{"formula": "near-interfacial O-site C in a heterostructure of amorphous Al2O3 on bixbyite-phase In2O3(001)", "case": "2.5 Å past interface 1 into the bixbyite In2O3", "xc": "r2SCAN meta-GGA", "remark": "one site in one model; includes a wider rearrangement of the stack; the same calculation in HSE06 missed its lab check", "+4/+2 transition level above the VBM of bixbyite In2O3 [eV]": 1.50}
{"formula": "amorphous In-Ga-O with In:Ga = 1:1", "case": "Ga atom (bonded to 5 O; to 4 O without the defect; 3.79 Å from the defect) at an O vacancy with one H 3.3 Å away (charge -1; as H on metal; the missing O was bonded to 1 In and 2 Ga; the metals nearest to the vacant site are In at 1.5 Å, Ga at 1.7 Å, Ga at 2.7 Å, Ga at 3.5 Å and In at 3.7 Å)", "xc": "HSE06 on r2SCAN geometries", "remark": "such values missed their lab check; a learned potential made the glass; metals trap two of the electrons, and in HSE06 such forms are almost never as stable as charge +1", "⁷¹Ga quadrupolar coupling constant C_Q [MHz]": -10.2}
{"formula": "H-covered Ge(100)-(2×1) at 1 ML (one H per dimer atom)", "case": "reaction Ge-H* + TiCl4 → Ge-Cl* + TiHCl3 (ligand's swap with surface hydrogen), slab model with a 1.28 nm² lateral cell", "xc": "HSE06-D3(BJ)//r2SCAN+rVV10", "remark": "not checked against measurements", "adsorption energy of the reactant before it reacts (negative values mean binding) [eV]": -0.64, "energy of the separated products relative to the separated reactants [eV]": 1.00, "energy change from separated reactants to products still adsorbed on the surface [eV]": 0.32, "product desorption energy [eV]": 0.68}
{"formula": "amorphous In-Zn-O with In:Zn = 5:1", "case": "O atom (bonded to 4 In; 3.00 Å from the defect) at an O vacancy (charge +2; the missing O was bonded to 3 In; nearest metals In at 2.1 Å, In at 2.1 Å, In at 2.7 Å, Zn at 3.0 Å and In at 3.8 Å)", "xc": "LAK on r2SCAN geometries", "remark": "such values missed their lab check; a learned potential made the glass", "¹⁷O quadrupolar coupling constant C_Q [MHz]": 2.47}
{"formula": "amorphous In-Ga-Zn-O (In:Ga:Zn = 1:3:2)", "case": "O atom (bonded to 1 In and 2 Ga at 1.84 to 2.15 Å), defect-free, melt-quenched sample 6", "xc": "r2SCAN with semicore states", "remark": "such values missed their lab check; a learned potential made the glass", "¹⁷O quadrupolar coupling constant C_Q [MHz]": 5.45}
{"formula": "W(110)/a-HfO2/W(110) MIM structure with 6.2 added oxygen atoms per nm²", "case": "Hf atom (bonded to 7 O at 2.04 to 2.50 Å; bonded to the added O; 3.2 Å into the amorphous HfO2 from the electrode's outer plane) at interstitial O (1.4 Å outside the electrode's outer plane) in a stack", "xc": "LAK ΔSCF on r2SCAN geometries", "remark": "atoms' shifts narrowly missed their lab check; one small model of the interface; the stack has a lower, rebuilt form; a final state screened by an electron from the metal, up to 1 eV under the poorly screened one; the oxide's binding energies are probably too high", "Hf 4f core-level shift relative to the free HfF4 molecule (solid BE from EF, molecular BE from E_vac) [eV]": -7.82}
{"formula": "Au-for-Nb substitution in amorphous Ni60Nb40", "case": "averaged over sites", "xc": "r2SCAN meta-GGA", "remark": "this method missed its lab check; a learned potential made the glass; only 2 sites gave a value; sites were chosen for an easy hop of the host's atom", "vacancy-assisted diffusion activation energy measured from the Nb self-diffusion value (difference of migration barriers, less the binding to the vacancy) [eV]": 0.14}
{"formula": "the reaction Ru(CH3)Cp(CO)2* → RuCp(CO)2* + CH3* on Ru(0001) precovered with 7.5 CO per nm²", "case": "1.59 nm² cell", "xc": "RPBE//rev-vdW-DF2", "remark": "the reactant is unbound in this method, so this means little", "activation energy from the adsorbed reactant [eV]": 0.47}
{"formula": "amorphous In-Ga-Zn-O (In:Ga:Zn = 1:1:2)", "case": "12 O atoms (those within 4 Å of the defect) at an O vacancy (charge +2; the missing O was bonded to 2 In and 2 Zn; nearest metals Zn at 2.3 Å, In at 2.3 Å, In at 2.4 Å, Zn at 2.9 Å and Zn at 3.2 Å)", "xc": "r2SCAN meta-GGA", "remark": "not checked against measurements; a learned potential made the glass; includes a lasting rearrangement of the glass; without the cell's charged background, about 0.2 eV higher per unit of positive charge", "mean initial-state chemical shift in O 1s binding energy with respect to the same sites in the defect-free host [eV]": 0.34}
{"formula": "wurtzite AlN", "sg": "P63mc", "case": "Ga on Al's site next to a vacancy of N, net spin 0 μB at charge +1 and 1 μB at charge 0", "xc": "r2SCAN meta-GGA", "remark": "this method missed its lab check", "(0/+) CTL above the VBM [eV]": 3.42, "(0/+) CTL below the CBM [eV]": 1.49}
{"formula": "zincblende gallium(III) phosphide", "sg": "No. 216", "case": "(H_i + V_Ga) complex, charge -1, spin 1/2, about Cs symmetry, nucleus: Ga with 4 P at 2.35 to 2.38 Å, 2.35 Å from the atom with the most spin, mean of 2 alike", "xc": "HSE06 hybrid DFT", "remark": "the isotropic part lacks core polarization", "⁶⁹Ga isotropic hyperfine coupling [MHz]": -42.6, "dipolar hyperfine coupling T(⁶⁹Ga) (A∥ = A_iso + 2T) [MHz]": 3.45}
{"formula": "Al3Sc", "sg": "Pm-3m", "case": "free-standing 0.71 nm thick (111) film, 3 atomic layers, with 3.5 F atoms/nm² adsorbed in an ordered layer on the top face, 300 K, current along [10-1]", "xc": "r2SCAN meta-GGA", "remark": "not checked against measurements", "conductivity normalised by its bulk value at the same constant τ": 0.226}